rev-vdW-DF2 predicts that cyclo-C(CH2CH3)CH2CH2CH2CH2CH2 adsorbed on Ru(10-11) has a nearest-neighbour C_ads–Ru_surf distance of 2.17 angstrom, a nearest-neighbour H_ads–Ru_surf distance of 1.80 angstrom, a longest intra-adsorbate C-C bond length of 1.54 angstrom and a longest intra-adsorbate C-H bond length of 1.26 angstrom.